r2SCAN meta-GGA gives Cl at the Σ17 (530)[001] symmetric tilt grain boundary in bcc Mo (substituting on the most open Mo site, one solute atom per 0.87 nm²) (remark: this method missed its lab check) a segregation energy from a substitutional site in bulk Mo (negative if bound) of -1.76 eV.